DFT results

LDA gives Al2As2Ga2PSb (#3) an excess enthalpy over a mechanical mixture of Cmm2 Ga2Al2As3Sb and Cmm2 Ga2Al2P3Sb of 2.671 meV per atom, a hole conductivity effective mass (directional harmonic mean) of 0.155 m_0, a Voigt–Reuss–Hill shear modulus of 42.22 GPa, a VRH Young's modulus of 105.8 GPa, a maximum zone-centre phonon frequency ω_max of the modelled cell of 395.7 cm^-1 and a ν_H of 0.253.